First-principles data

Formula, Symmetry, Functional, Layer electron affinity [eV], Layer thickness between outermost nuclei [Å], Layer strain when freed [%], Layer spacing in the crystal [Å], Shortest contact between layers [Å]
rhombohedral Ca2SeCl2, R-3m, r2SCAN+rVV10, 2.96, 6.20, 0.0, 9.11, 3.77